Calculated properties

[rev-vdW-DF2] inward transport of hydrogen atoms at the (111)-oriented molybdenum surface, H_ads → H_sub for the weakest-bound of 8 adatoms per cell (15.5 atoms nm⁻²), minimum-energy sites, subsurface site taken within the first 2.15 Å, coadsorbates staying on the surface (remark: not checked against measurements; a lower route may have been missed; rough, as the saddle is mainly a motion of other atoms): ZPE-corrected barrier minus uncorrected barrier = 0.02 eV, pre-exponential factor at 300 °C = 7.2e+12 s⁻¹
[HSE06 on r2SCAN+rVV10 geometries] Sr,W-codoped polar orthorhombic HfO2 (Pca2₁) with 3.12% Sr and 3.12% W on the cation sites, no applied stress, one quasirandom Hf30SrWO64 supercell, single-domain homogeneous reversal by way of the T phase (P4_2/nmc) (remark: not checked against measurements; probably an upper bound; the tetragonal structure is distorted): activation barrier for ferroelectric switching = 55.1 meV per formula unit
[DD-PBE0 on HSE06 geometries] C (space group Fd-3m), Mg on C's site next to N on C's site, charge 0, spin 1/2, about Cs symmetry, nucleus: C with 4 C at 1.48 to 1.55 Å, 1.48 Å from the atom with the most spin: ¹³C Fermi contact term a = -16.1 MHz, anisotropic ¹³C HFC A_aniso (A∥ = A_iso + 2A_aniso) = 1.64 MHz, Voronoi spin population of the atom = 0.002 electrons
[B3LYP-D4/C-PCM with no outer waters] [Pb(CH2N5)2(H2O)3] dissolved in water, roughly square pyramidal, singlet, ligand bound by 2 ring N; ligand, in any protonation state: 5-aminotetrazolate: O-H bond distance (most positive H) = 0.970 Å, zero point energy EZP = 472.8 kJ/mol, ligancy of Pb = 5
[DD-RSH-CAM] YAG (Y3Al5O12) (space group Ia-3d), Sr on Y's site (remark: the carriers may be the host's own; a charge may not be stable; a further charge may be stable; this method missed its lab check): highest stable charge state = 1 e
[optB88-vdW on rev-vdW-DF2 geometries] clean ruthenium (10-10) surface, ordered monolayer of the phosphonic acid C12H27O3P (R-PO(OH)2 → RPO3H* + ½ H2, R = dodecyl), coverage 4.36 molecules nm⁻², 1 per surface cell (remark: this kind of calculation missed its lab check; such changes were mostly too negative; noisy by about 0.05 eV): work function shift ΔΦ on coating = -1.51 eV
[r2SCAN] Ta (elemental tantalum) (space group Im-3m), free-standing [100] NW (diameter 2.04 nm), 60 atoms per unit cell, T = 300 K, transport along the wire axis, projected onto atomic spheres: G_undercoordinated/G_total (ballistic) = 46.0 %
[r2SCAN on HSE06 geometries] 4H-carborundum, Mg_Si–P_Si complex, 4H polytype, charge 0, spin 1/2, on the quasi-cubic site of Si and the quasi-cubic site of Si, about C1 symmetry, nucleus: Si with 4 C at 1.87 to 1.89 Å, 1.87 Å from the atom with the most spin (remark: the isotropic part lacks core polarization): ²⁹Si isotropic hyperfine coupling constant = 25.3 MHz, silicon-29 dipolar hyperfine coupling constant (A∥ − A_iso)/2 = 0.42 MHz
[r2SCAN+rVV10 on rescaled r2SCAN geometries] Ti5Si3 (pentatitanium trisilicide) (space group P63/mcm), F bound to the Si vacancy, F coordinated by 3 Ti (remark: not checked against measurements): Eb of interstitial F to the vacancy (no ZPE, Eb > 0 for attraction) = 0.14 eV, energy released when the vacancy captures an interstitial F atom (positive if exothermic, with r²SCAN zero-point correction) = 0.13 eV
[HISS] wurtzite AlN (space group P63mc), C on Al's site, net spin 1 μB at charge -2 and 0 μB at charge -3, in a metastable form at charge -3 (remark: it has rearranged away from the named sites; one charge is never the lowest (negative U); this method missed its lab check): ε(2-/3-) − Ev = 5.62 eV, Ec − ε(2-/3-) = 0.99 eV
[PBEsol] CuAl2 (space group I4/mcm), randomly placed In atoms on Al sites, 6.2 per 100 lattice sites, or 9% of the Al sites: shortest In–In distance = 2.89 Å, shortest In–Cu distance = 2.60 Å, shortest In–Al distance = 2.77 Å, shortest Cu–Cu distance = 2.40 Å, shortest Cu–Al distance = 2.48 Å, shortest Al–Al distance = 2.66 Å
[HSE06] rutile titanium(IV) oxide, Ru_Ti, charge +3, spin 1/2, about Cs symmetry, nucleus: O with 3 Ti at 1.93 to 2.03 Å, 3.56 Å from the atom with the most spin, mean of 2 alike: ¹⁷O HFC principal value Aii (lowest in magnitude) = 0.30 MHz, ¹⁷O principal hyperfine coupling constant (middle by magnitude) = 0.48 MHz, ¹⁷O HFC principal value Aii (greatest in magnitude) = -4.63 MHz, core-polarization contribution to the ¹⁷O isotropic hyperfine coupling constant = 1.22 MHz